Relaxed structures from a DFT study of Cd on Zn's site at the perfect basal screw dislocation in ZnO (P63mc)

They can include metastable forms and reference structures, such as a clean host or a free molecule. Learned potentials proposed many of the starting structures, and made any amorphous part.

The defect in the perfect supercell (CdO288Zn287, charge -2), relaxed in r2SCAN:
576
Lattice="16.8108 -15.6338 0 16.8108 15.6338 0 0 0 12.941" pbc="T T T"
O 18.68 -13.476 -0.001
Zn 14.943 -13.038 0
O 14.941 -11.059 0
O 20.564 -11.022 0
Zn 13.072 -10.434 0
Zn 18.679 -10.442 0
O 13.073 -8.456 0
O 18.679 -8.455 0
O 24.283 -8.455 0
Zn 9.34 -7.831 0
Zn 14.938 -7.821 0
Zn 20.546 -7.83 0
O 9.342 -5.853 0.001
O 26.15 -5.851 0.001
O 14.942 -5.844 0.001
O 20.547 -5.85 0.001
Zn 7.474 -5.227 0.001
Zn 13.073 -5.222 0.001
Zn 18.679 -5.225 0.001
Zn 24.284 -5.221 0.001
O 7.475 -3.25 0
O 13.076 -3.244 0
O 18.679 -3.246 0
O 24.281 -3.244 0
O 29.88 -3.247 0.001
Zn 3.772 -2.664 0
Zn 9.342 -2.62 0
Zn 14.944 -2.619 0
Zn 20.546 -2.619 0
Zn 26.149 -2.619 0.001
O 3.925 -0.705 0
O 9.354 -0.643 0
O 14.946 -0.641 0
O 20.545 -0.64 0.001
O 26.145 -0.641 0.001
O 31.749 -0.64 0.001
Cd 1.873 -0.02 0.001
Zn 7.485 -0.018 0
Zn 13.079 -0.014 0
Zn 18.678 -0.013 0.001
Zn 24.278 -0.013 0.001
Zn 29.877 -0.014 0.001
O 7.474 1.963 -0.001
O 13.076 1.965 0
O 18.678 1.965 0
O 24.28 1.965 0
O 29.886 1.965 0
Zn 3.77 2.638 -0.001
Zn 9.342 2.591 0
Zn 14.944 2.592 0
Zn 20.545 2.592 0
Zn 26.148 2.592 0
O 9.34 4.57 0
O 14.943 4.571 0
O 20.546 4.57 0
O 26.15 4.569 0
Zn 7.473 5.201 0
Zn 13.074 5.194 0
Zn 18.679 5.198 0
Zn 24.282 5.195 0
O 13.072 7.171 0
O 18.679 7.177 0
O 24.285 7.172 0
Zn 9.341 7.805 0
Zn 14.94 7.793 0
Zn 20.545 7.806 0
O 14.936 9.769 0.001
O 20.545 9.786 0.001
Zn 13.073 10.409 0.001
Zn 18.679 10.422 0.001
O 18.68 12.415 0
Zn 14.939 13.013 0.001
O 15.873 -13.666 1.621
Zn 17.727 -12.996 1.644
O 12.14 -11.062 1.618
O 17.736 -11.022 1.632
Zn 15.864 -10.419 1.62
Zn 21.489 -10.419 1.627
O 10.273 -8.458 1.618
O 15.871 -8.444 1.618
O 21.484 -8.443 1.621
Zn 12.14 -7.829 1.618
Zn 17.745 -7.83 1.616
Zn 23.353 -7.824 1.618
O 6.545 -5.86 1.619
O 12.142 -5.851 1.619
O 17.745 -5.85 1.618
O 23.35 -5.847 1.618
Zn 10.274 -5.225 1.619
Zn 15.877 -5.223 1.619
Zn 21.481 -5.223 1.617
Zn 27.084 -5.224 1.619
O 4.684 -3.267 1.635
O 10.276 -3.248 1.618
O 15.878 -3.245 1.618
O 21.48 -3.245 1.617
O 27.081 -3.246 1.618
Zn 6.547 -2.622 1.622
Zn 12.143 -2.618 1.618
Zn 17.745 -2.619 1.617
Zn 23.347 -2.618 1.618
Zn 28.949 -2.62 1.619
O 6.584 -0.646 1.634
O 12.148 -0.641 1.619
O 17.745 -0.64 1.618
O 23.345 -0.64 1.618
O 28.943 -0.641 1.617
Zn 4.724 -0.011 1.644
Zn 10.28 -0.014 1.619
Zn 15.878 -0.013 1.618
Zn 21.478 -0.013 1.618
Zn 27.077 -0.013 1.618
Zn 32.638 -0.012 1.647
O 4.676 1.968 1.617
O 10.275 1.965 1.618
O 15.877 1.965 1.617
O 21.479 1.965 1.617
O 27.082 1.965 1.617
Zn 6.547 2.595 1.619
Zn 12.143 2.591 1.617
Zn 17.745 2.592 1.617
Zn 23.346 2.592 1.617
Zn 28.949 2.594 1.616
O 6.542 4.573 1.62
O 12.141 4.568 1.618
O 17.745 4.57 1.617
O 23.348 4.57 1.618
Zn 10.274 5.198 1.617
Zn 15.878 5.196 1.618
Zn 21.48 5.197 1.617
Zn 27.083 5.198 1.618
O 10.273 7.176 1.618
O 15.878 7.175 1.619
O 21.481 7.175 1.616
Zn 12.141 7.802 1.617
Zn 17.745 7.805 1.617
Zn 23.351 7.797 1.618
O 12.139 9.78 1.618
O 17.745 9.786 1.616
Zn 15.867 10.391 1.619
Zn 21.487 10.392 1.626
O 15.854 12.366 1.62
Zn 17.726 12.97 1.646
O 0.839 -0.705 1.773
O 18.678 -13.665 3.236
Zn 14.935 -13.039 3.24
O 14.939 -11.061 3.237
O 20.547 -11.059 3.236
Zn 13.071 -10.434 3.237
Zn 18.683 -10.418 3.245
O 13.074 -8.456 3.236
O 24.283 -8.456 3.236
O 18.681 -8.443 3.239
Zn 9.34 -7.831 3.236
Zn 14.94 -7.824 3.238
Zn 20.549 -7.82 3.238
O 9.342 -5.854 3.237
O 26.149 -5.852 3.236
O 14.943 -5.847 3.237
O 20.547 -5.844 3.237
Zn 7.474 -5.228 3.237
Zn 13.074 -5.223 3.236
Zn 18.678 -5.223 3.235
Zn 24.283 -5.222 3.237
O 7.48 -3.251 3.24
O 29.876 -3.251 3.238
O 13.077 -3.245 3.235
O 18.678 -3.245 3.235
O 24.28 -3.245 3.236
Zn 3.737 -2.621 3.236
Zn 9.345 -2.621 3.237
Zn 14.944 -2.618 3.235
Zn 20.546 -2.619 3.235
Zn 26.148 -2.619 3.236
O 3.738 -0.639 3.235
O 9.359 -0.643 3.242
O 14.946 -0.64 3.236
O 20.545 -0.641 3.235
O 26.144 -0.641 3.235
Zn 13.079 -0.013 3.236
Zn 18.678 -0.013 3.235
Zn 24.278 -0.013 3.235
Zn 29.857 -0.011 3.245
O 7.477 1.968 3.239
O 13.076 1.965 3.235
O 18.678 1.965 3.234
O 24.28 1.965 3.234
O 29.878 1.968 3.236
Zn 3.736 2.596 3.232
Zn 9.345 2.595 3.236
Zn 14.944 2.591 3.234
Zn 20.546 2.593 3.234
Zn 26.148 2.593 3.234
O 9.342 4.572 3.236
O 14.943 4.569 3.235
O 20.546 4.571 3.235
O 26.15 4.57 3.236
Zn 7.475 5.2 3.238
Zn 13.075 5.196 3.235
Zn 18.678 5.196 3.235
Zn 24.282 5.196 3.236
O 13.073 7.173 3.235
O 18.677 7.174 3.234
O 24.283 7.174 3.237
Zn 9.341 7.804 3.236
Zn 14.941 7.797 3.238
Zn 20.548 7.793 3.238
O 14.939 9.773 3.241
O 20.55 9.769 3.241
Zn 13.072 10.406 3.237
Zn 18.683 10.391 3.243
Zn 14.934 13.011 3.239
O 31.714 -0.647 3.261
Zn 1.868 -0.011 3.282
Zn 7.497 -0.01 3.251
O 18.689 12.365 3.252
O 15.876 -13.671 4.852
Zn 17.741 -13.037 4.856
O 12.139 -11.062 4.855
O 17.744 -11.059 4.855
Zn 15.876 -10.434 4.854
Zn 21.482 -10.432 4.854
O 10.273 -8.458 4.854
O 15.876 -8.456 4.853
O 21.481 -8.455 4.854
Zn 12.14 -7.83 4.854
Zn 17.742 -7.824 4.855
Zn 23.349 -7.828 4.853
O 6.539 -5.854 4.854
O 12.143 -5.852 4.854
O 23.348 -5.85 4.853
O 17.744 -5.846 4.855
Zn 10.275 -5.225 4.854
Zn 15.877 -5.221 4.854
Zn 21.481 -5.221 4.855
Zn 27.083 -5.225 4.854
O 4.674 -3.246 4.855
O 10.278 -3.248 4.855
O 15.878 -3.244 4.853
O 21.479 -3.243 4.854
O 27.078 -3.248 4.854
Zn 6.541 -2.62 4.853
Zn 12.145 -2.619 4.854
Zn 17.746 -2.618 4.853
Zn 23.347 -2.618 4.853
Zn 28.946 -2.621 4.856
O 0.924 -0.648 4.882
O 6.544 -0.641 4.855
O 12.15 -0.641 4.855
O 17.747 -0.64 4.853
O 23.344 -0.64 4.852
O 28.932 -0.643 4.861
Zn 4.677 -0.013 4.855
Zn 10.285 -0.012 4.859
Zn 15.88 -0.013 4.852
Zn 21.477 -0.013 4.852
Zn 27.069 -0.012 4.856
Zn 32.681 -0.019 4.857
O 4.67 1.966 4.851
O 10.277 1.966 4.854
O 15.878 1.965 4.852
O 21.479 1.965 4.851
O 27.079 1.966 4.853
Zn 6.538 2.595 4.853
Zn 12.144 2.593 4.853
Zn 17.745 2.591 4.852
Zn 23.346 2.591 4.852
Zn 28.946 2.594 4.855
O 6.538 4.573 4.854
O 12.142 4.57 4.854
O 17.745 4.569 4.853
O 23.348 4.569 4.853
Zn 10.275 5.199 4.854
Zn 15.877 5.193 4.854
Zn 21.48 5.194 4.854
Zn 27.082 5.198 4.854
O 10.273 7.176 4.853
O 15.876 7.17 4.854
O 21.482 7.171 4.855
Zn 12.141 7.802 4.853
Zn 17.743 7.795 4.855
Zn 23.348 7.803 4.853
O 12.139 9.779 4.855
O 17.741 9.772 4.857
Zn 15.876 10.405 4.854
Zn 21.482 10.41 4.855
O 15.875 12.383 4.853
Zn 17.744 13.01 4.857
O 18.682 -13.663 6.47
Zn 14.94 -13.044 6.47
O 14.942 -11.065 6.471
O 20.548 -11.06 6.471
Zn 13.075 -10.435 6.471
Zn 18.68 -10.432 6.471
O 13.075 -8.458 6.47
O 18.678 -8.454 6.47
O 24.282 -8.456 6.47
Zn 9.338 -7.83 6.471
Zn 14.942 -7.828 6.47
Zn 20.546 -7.827 6.47
O 9.34 -5.853 6.471
O 14.944 -5.851 6.471
O 26.148 -5.852 6.471
O 20.547 -5.849 6.471
Zn 7.473 -5.225 6.471
Zn 13.076 -5.224 6.471
Zn 18.68 -5.22 6.471
Zn 24.282 -5.224 6.471
O 7.476 -3.247 6.471
O 13.079 -3.247 6.471
O 18.679 -3.243 6.471
O 24.278 -3.246 6.471
O 29.883 -3.249 6.471
Zn 3.736 -2.62 6.471
Zn 9.343 -2.619 6.471
Zn 14.945 -2.617 6.471
Zn 20.546 -2.616 6.471
Zn 26.146 -2.62 6.471
O 3.742 -0.64 6.471
O 9.345 -0.641 6.471
O 14.949 -0.64 6.471
O 20.546 -0.639 6.471
O 26.137 -0.642 6.471
O 31.74 -0.644 6.471
Zn 1.876 -0.007 6.471
Zn 7.478 -0.012 6.471
Zn 13.083 -0.013 6.471
Zn 18.678 -0.013 6.471
Zn 24.272 -0.013 6.471
Zn 29.877 -0.015 6.471
O 7.473 1.966 6.47
O 13.078 1.965 6.47
O 18.678 1.965 6.47
O 24.278 1.965 6.47
O 29.882 1.965 6.47
Zn 3.739 2.596 6.47
Zn 9.341 2.594 6.47
Zn 14.945 2.59 6.47
Zn 20.546 2.589 6.47
Zn 26.145 2.594 6.47
O 9.34 4.571 6.471
O 14.943 4.568 6.471
O 20.547 4.567 6.471
O 26.148 4.571 6.471
Zn 7.473 5.2 6.471
Zn 13.077 5.197 6.471
Zn 18.679 5.193 6.471
Zn 24.28 5.198 6.471
O 13.075 7.174 6.471
O 18.681 7.171 6.471
O 24.282 7.175 6.471
Zn 9.339 7.804 6.471
Zn 14.942 7.801 6.471
Zn 20.547 7.801 6.471
O 14.941 9.778 6.471
O 20.548 9.778 6.471
Zn 13.074 10.407 6.471
Zn 18.679 10.403 6.471
O 18.682 12.379 6.471
Zn 14.941 13.013 6.471
O 15.876 -13.671 8.088
Zn 17.741 -13.037 8.084
O 12.139 -11.062 8.087
O 17.744 -11.059 8.087
Zn 15.876 -10.434 8.088
Zn 21.482 -10.432 8.087
O 10.273 -8.458 8.088
O 15.876 -8.456 8.088
O 21.481 -8.455 8.087
Zn 12.14 -7.83 8.087
Zn 17.742 -7.824 8.085
Zn 23.349 -7.828 8.088
O 6.539 -5.854 8.088
O 12.143 -5.852 8.088
O 23.348 -5.85 8.089
O 17.744 -5.846 8.088
Zn 10.275 -5.225 8.088
Zn 15.877 -5.221 8.088
Zn 21.481 -5.221 8.088
Zn 27.083 -5.225 8.088
O 4.674 -3.246 8.086
O 10.278 -3.248 8.086
O 15.878 -3.244 8.088
O 21.479 -3.243 8.088
O 27.078 -3.248 8.088
Zn 6.541 -2.62 8.088
Zn 12.145 -2.619 8.088
Zn 17.746 -2.618 8.089
Zn 23.347 -2.618 8.089
Zn 28.946 -2.621 8.086
O 0.924 -0.648 8.06
O 6.544 -0.641 8.087
O 12.15 -0.641 8.087
O 17.747 -0.64 8.089
O 23.344 -0.64 8.09
O 28.932 -0.643 8.082
Zn 4.677 -0.013 8.087
Zn 10.285 -0.012 8.083
Zn 15.88 -0.013 8.09
Zn 21.477 -0.013 8.09
Zn 27.069 -0.012 8.086
Zn 32.681 -0.019 8.085
O 4.67 1.966 8.089
O 10.277 1.966 8.086
O 15.878 1.965 8.088
O 21.479 1.965 8.089
O 27.079 1.966 8.087
Zn 6.538 2.595 8.087
Zn 12.144 2.593 8.087
Zn 17.745 2.591 8.088
Zn 23.346 2.591 8.089
Zn 28.946 2.594 8.085
O 6.538 4.573 8.088
O 12.142 4.57 8.088
O 17.745 4.569 8.089
O 23.348 4.569 8.088
Zn 10.275 5.199 8.088
Zn 15.877 5.193 8.088
Zn 21.48 5.194 8.088
Zn 27.082 5.198 8.088
O 10.273 7.176 8.088
O 15.876 7.17 8.087
O 21.482 7.171 8.086
Zn 12.141 7.802 8.088
Zn 17.743 7.795 8.086
Zn 23.348 7.803 8.088
O 12.139 9.779 8.088
O 17.741 9.772 8.085
Zn 15.876 10.405 8.088
Zn 21.482 10.41 8.088
O 15.875 12.383 8.089
Zn 17.744 13.01 8.085
O 18.678 -13.665 9.704
Zn 14.935 -13.039 9.7
O 14.939 -11.061 9.704
O 20.547 -11.059 9.706
Zn 13.071 -10.434 9.705
Zn 18.683 -10.418 9.697
O 13.074 -8.456 9.705
O 24.283 -8.456 9.705
O 18.681 -8.443 9.702
Zn 9.339 -7.831 9.705
Zn 14.94 -7.824 9.702
Zn 20.549 -7.82 9.703
O 9.342 -5.854 9.706
O 26.149 -5.852 9.707
O 14.943 -5.847 9.705
O 20.547 -5.844 9.705
Zn 7.474 -5.228 9.705
Zn 13.074 -5.223 9.706
Zn 18.678 -5.223 9.707
Zn 24.283 -5.222 9.706
O 7.48 -3.251 9.701
O 29.876 -3.251 9.704
O 13.077 -3.245 9.706
O 18.678 -3.245 9.706
O 24.28 -3.245 9.706
Zn 3.737 -2.621 9.705
Zn 9.346 -2.621 9.704
Zn 14.944 -2.618 9.707
Zn 20.546 -2.619 9.707
Zn 26.148 -2.619 9.706
O 3.738 -0.639 9.707
O 9.359 -0.643 9.7
O 14.946 -0.64 9.706
O 20.545 -0.641 9.707
O 26.144 -0.641 9.707
O 31.714 -0.647 9.681
Zn 1.868 -0.011 9.66
Zn 7.497 -0.01 9.691
Zn 13.079 -0.013 9.706
Zn 18.678 -0.013 9.707
Zn 24.278 -0.013 9.707
Zn 29.857 -0.011 9.697
O 7.477 1.968 9.701
O 13.076 1.965 9.705
O 18.678 1.965 9.706
O 24.28 1.965 9.706
O 29.878 1.968 9.704
Zn 3.736 2.596 9.707
Zn 9.345 2.595 9.704
Zn 14.944 2.591 9.706
Zn 20.546 2.593 9.706
Zn 26.148 2.593 9.706
O 9.342 4.572 9.705
O 14.943 4.569 9.707
O 20.546 4.571 9.707
O 26.15 4.57 9.706
Zn 7.475 5.2 9.704
Zn 13.075 5.196 9.707
Zn 18.678 5.196 9.707
Zn 24.282 5.196 9.706
O 13.073 7.173 9.706
O 18.677 7.174 9.707
O 24.283 7.174 9.704
Zn 9.341 7.804 9.706
Zn 14.941 7.797 9.704
Zn 20.548 7.793 9.704
O 14.939 9.773 9.702
O 20.55 9.769 9.701
Zn 13.072 10.406 9.705
Zn 18.683 10.391 9.699
O 18.689 12.365 9.69
Zn 14.934 13.011 9.703
O 0.839 -0.705 11.169
O 15.873 -13.666 11.32
Zn 17.727 -12.996 11.296
O 12.14 -11.062 11.324
O 17.736 -11.022 11.31
Zn 15.864 -10.419 11.322
Zn 21.489 -10.419 11.315
O 10.273 -8.458 11.323
O 15.871 -8.444 11.323
O 21.484 -8.443 11.319
Zn 12.14 -7.829 11.323
Zn 17.745 -7.83 11.325
Zn 23.353 -7.824 11.323
O 6.545 -5.86 11.323
O 12.142 -5.851 11.324
O 17.745 -5.85 11.324
O 23.35 -5.847 11.324
Zn 10.274 -5.225 11.324
Zn 15.877 -5.223 11.323
Zn 21.481 -5.223 11.325
Zn 27.084 -5.224 11.324
O 4.685 -3.267 11.306
O 10.276 -3.248 11.323
O 15.878 -3.245 11.324
O 21.48 -3.245 11.324
O 27.081 -3.246 11.324
Zn 6.547 -2.622 11.319
Zn 12.143 -2.618 11.323
Zn 17.745 -2.619 11.324
Zn 23.347 -2.618 11.324
Zn 28.949 -2.62 11.323
O 6.584 -0.646 11.308
O 12.148 -0.641 11.323
O 17.745 -0.64 11.324
O 23.345 -0.64 11.324
O 28.943 -0.641 11.325
Zn 4.724 -0.011 11.298
Zn 10.28 -0.014 11.323
Zn 15.878 -0.013 11.324
Zn 21.478 -0.013 11.324
Zn 27.077 -0.013 11.325
Zn 32.638 -0.012 11.296
O 4.676 1.968 11.322
O 10.275 1.965 11.322
O 15.877 1.965 11.323
O 21.479 1.965 11.323
O 27.082 1.965 11.323
Zn 6.547 2.596 11.321
Zn 12.143 2.591 11.323
Zn 17.745 2.592 11.323
Zn 23.346 2.592 11.323
Zn 28.949 2.594 11.325
O 6.542 4.573 11.322
O 12.141 4.568 11.323
O 17.745 4.57 11.325
O 23.348 4.57 11.323
Zn 10.274 5.198 11.324
Zn 15.878 5.196 11.323
Zn 21.48 5.197 11.325
Zn 27.083 5.198 11.324
O 10.273 7.176 11.323
O 15.878 7.175 11.322
O 21.481 7.175 11.325
Zn 12.141 7.802 11.324
Zn 17.745 7.805 11.325
Zn 23.351 7.797 11.323
O 12.139 9.78 11.324
O 17.745 9.786 11.327
Zn 15.867 10.391 11.323
Zn 21.487 10.392 11.316
O 15.854 12.366 11.322
Zn 17.727 12.97 11.295
